| crystal | space group | case | method | remark | result |
|---|---|---|---|---|---|
| Ti2PtS4Se2 | P3m1 | - | r2SCAN+rVV10 | - | formation energy -1.16 eV per atom |
| B19 PtV | Pmma | - | PBEsol | - | formation energy -0.58 eV per atom |
| Lu₂RhZr | P4/mmm | - | PBEsol | without LO-TO splitting | highest zone-center phonon 135 cm⁻¹ |
| Mg₂SSe₃Zn₂ | P3m1 | under uniaxial strain of +2% in the [112̄0] direction, other dimensions fixed | v2-sregTM | - | calculated band gap 1.83 eV |
| ordered Pd₃Te₁.₅Se₀.₅ | R3 | - | HSE06 | - | formation energy -0.51 eV per atom |
| C₂Hf₂NZr | I4mm | - | PBEsol | - | lowest optical phonon at the zone centre (negative if imaginary) 135.2 cm⁻¹; resistivity from phonons at 300 K (in the basal plane) 13.37 μΩ cm; resistivity from phonons at 300 K (along c) 13.43 μΩ cm; electron-phonon coupling constant λ 0.380; electrons' mean free path at 300 K 10.88 nm |
| ScV3B8 | P6/mmm | - | PET-OMat-S (machine-learned potential) | without LO-TO splitting | highest zone-center phonon 884 cm⁻¹ |
| Sr2ZnTe2F2 | P-4m2 | - | PBEsol | doubtful: two programs disagree under PBEsol | birefringence (extraordinary less ordinary index) -0.335 |
| WC-type ruthenium monoboride | - | - | PET-OMAD-S (machine-learned potential) | - | volume 9.9 Å³ per atom |
| AlO₆Pb₂Ta | Fm3̄m | at 1.5 gigapascals | PBEsol | without LO-TO splitting | highest zone-center phonon 835 cm⁻¹ |
| BaCdF₂H₂O₂ | Pm | - | PBEsol | - | static dielectric constant 12.6 |
| PtLi2Cu4 | I4/mmm | on the lattice of PtAu2Cu4 | LDA (VWN) | - | density of states within about 0.2 eV of the Fermi level 0.321 states/eV per atom |
| AsSe₂Tl | R3m | constrained to the TlAsTe₂ lattice | LC-ωPBE+SOC | without LO-TO splitting | highest zone-center phonon 214 cm⁻¹ |
| BaCa₂O₂SrTe₂ | P3m1 | +3.6% (0001) biaxial strain | r2SCAN+D4 | - | volume 30.3 Å³ per atom |
| AgSiSr | P6₃/mmc | - | optB86b-vdW | - | density of states within about 0.2 eV of the Fermi level 0.904 states/eV per atom |
| Cs₂Pb₂Se₄Sr | C2/m | -1.5% (001) biaxial strain | optPBE-vdW | - | volume 37.0 Å³ per atom |
| Ga₄InPSb₄ | I4̄ | - | PET-MAD-S 1.6 (machine-learned potential) | - | lowest optical phonon at the zone centre (negative if imaginary) 63.14 cm⁻¹ |
| Ni4ZnSb | C2/m | - | r2SCAN+rVV10 | - | density of states within about 0.2 eV of the Fermi level 0.619 states/eV per atom |
| ZrCo2As2 | I4/mmm | - | PBEsol | - | elastic constant C13 139.9 GPa; elastic constant C33 247.1 GPa; elastic constant C44 34.27 GPa; largest spin moment on one atom 0.564 μB; Poisson's ratio (Hill average) 0.361; longitudinal speed of sound in a polycrystal 5.377 km/s |
| SrPbN2 | I-42d | - | LDA | - | electron effective mass 0.18 electron masses |
| ScGaN2 | R-3m | -2% uniaxial strain along [0001] | PBEsol | without LO-TO splitting | highest zone-center phonon 647 cm⁻¹ |
| In3BP4 | Amm2 | - | GFN1-xTB (tight binding) | - | lowest optical phonon at the zone centre (negative if imaginary) -102.1 cm⁻¹ |
| ZrAuGa | P63mc | - | SCAN+rVV10 | - | formation energy -0.89 eV per atom |
| CuGaSn | F-43m | - | HSE03 | - | density of states within about 0.2 eV of the Fermi level 0.313 states/eV per atom; mean Fermi velocity 13.32 10⁵ m/s |